DFT-r2SCAN run on LaSO (Cmce, orthorhombic), -1.5% biaxial strain in the (001) plane finished: energy relative to the unstrained cell = 4.903 meV/atom, mean in-plane stress, positive in tension = -2.638 GPa
Stillinger-Weber (force field) run on Cd₃Zn₅S₅Se₃ (Cm, monoclinic), +1.6% uniaxial strain along [010] finished: energy relative to the unstrained cell = 1.670 meV/atom, uniaxial stress, positive in tension = 1.490 GPa
GFN1-xTB (tight binding) run on Al₂GaP₂As (P3m1, trigonal), +1.5% biaxial strain in the (10-10) plane finished: energy relative to the unstrained cell = 3.598 meV/atom, mean in-plane stress, positive in tension = 1.742 GPa
PET-OMAD-S (machine-learned potential) run on In₂PAs (Pmn2₁, orthorhombic), +0.75% shear strain between [010] and [001] finished: energy relative to the unstrained cell = 0.127 meV/atom, shear stress = 0.189 GPa
MEAM (force field) run on MnFeNi (Imm2, orthorhombic), -1.2% biaxial strain in the (001) plane finished: energy relative to the unstrained cell = 2.698 meV/atom, mean in-plane stress, positive in tension = -3.067 GPa
MACE-MPA-0 (machine-learned potential) run on TiHfCN (R3m, rhombohedral), +3.6% uniaxial strain along [1-100] finished: energy relative to the unstrained cell = 18.04 meV/atom, uniaxial stress, positive in tension = 14.40 GPa
PET-OMat-S (machine-learned potential) run on HfTiS2Se2, sheet, +1.6% biaxial strain in its plane finished: energy relative to the unstrained cell = 4.946 meV/atom, mean in-plane stress, positive in tension = 1.275 N/m
PET-MAD-S 1.6+D3(BJ) (machine-learned potential) run on Mg₄SiGe (P4/mmm, tetragonal), +3% uniaxial strain along [100], other dimensions held finished: energy relative to the unstrained cell = 6.872 meV/atom, uniaxial stress, positive in tension = 3.413 GPa
MACE-MPA-0 (machine-learned potential) run on Zr₂GeSiO₈ (I4̄, tetragonal), -2.4% uniaxial strain along [001] finished: energy relative to the unstrained cell = 4.346 meV/atom, uniaxial stress, positive in tension = -5.551 GPa
PET-OMAD-S (machine-learned potential) run on YSc₂AlN₄ (Cm, monoclinic), +0.75% biaxial strain in the (100) plane finished: energy relative to the unstrained cell = 1.575 meV/atom, mean in-plane stress, positive in tension = 3.019 GPa
DFT-PBE run on La₂TaAsO₈ (Cm, monoclinic), -3% biaxial strain in the (001) plane, other dimensions held finished: energy relative to the unstrained cell = 22.88 meV/atom, mean in-plane stress, positive in tension = -9.879 GPa
DFT-PBEsol run on CdZn₃S₄ (Pm, monoclinic), -2.4% biaxial strain in the (100) plane, other dimensions held finished: energy relative to the unstrained cell = 13.89 meV/atom, mean in-plane stress, positive in tension = -4.443 GPa
PET-MAD-S 1.6 (machine-learned potential) run on half-Heusler MgCuSb (F-43m), -0.75% biaxial strain in the (001) plane finished: energy relative to the unstrained cell = 0.854 meV/atom, mean in-plane stress, positive in tension = -0.932 GPa
MACE-MPA-0 (machine-learned potential) run on perovskite-type GdRh₃B, +1.5% shear strain between [110] and [001] finished: energy relative to the unstrained cell = 0.573 meV/atom, shear stress = 0.813 GPa
MACE-MPA-0+D3(BJ) (machine-learned potential) run on HfSn₃S₈ (C2/m, monoclinic), +1.5% biaxial strain in the (100) plane finished: energy relative to the unstrained cell = 5.106 meV/atom, mean in-plane stress, positive in tension = 2.398 GPa
PET-MAD-S 1.6 (machine-learned potential) run on Cu₂CdSnO₄ (C2/m, monoclinic), -2% biaxial strain in the (001) plane finished: energy relative to the unstrained cell = 8.209 meV/atom, mean in-plane stress, positive in tension = -4.636 GPa